Computed values

[PBEsol on HSE06 geometries] gallium nitride, In–Ca defect pair (In_Ga–Ca_Ga), charge 0, spin 1/2, about C1 symmetry, nucleus: Ca with 4 N at 2.20 to 2.26 Å, part of the defect, 2.26 Å from the atom with the most spin (remark: the isotropic part lacks core polarization): isotropic ⁴³Ca hyperfine coupling a = 4.28 MHz, axial ⁴³Ca hyperfine coupling b (A∥ = a + 2b) = -4.64 MHz
[DD-PBE0 on HSE06 geometries] alpha-aluminum oxide, Ca–C defect pair (Ca_Al–C_Al), charge +1, spin 1/2, about C1 symmetry, nucleus: Ca with 6 O at 2.08 to 2.34 Å, part of the defect, 2.08 Å from the atom with the most spin (remark: a lower, rearranged state exists; the isotropic part lacks core polarization): isotropic ⁴³Ca hyperfine coupling a = -18.7 MHz, axial ⁴³Ca hyperfine coupling b (A∥ = a + 2b) = -4.47 MHz
[PBEsol on HSE06 geometries] monoclinic gallium(III) oxide, Ge–Ca defect pair (Ge_Ga–Ca_Ga), charge +1, spin 1/2, on the Ga site with 4 O at a mean 1.84 Å and the Ga site with 6 O at a mean 2.00 Å, about C1 symmetry, nucleus: Ca with 6 O at 2.18 to 2.31 Å, part of the defect, 2.31 Å from the atom with the most spin (remark: the isotropic part lacks core polarization): isotropic ⁴³Ca hyperfine coupling a = 1.68 MHz, axial ⁴³Ca hyperfine coupling b (A∥ = a + 2b) = -0.12 MHz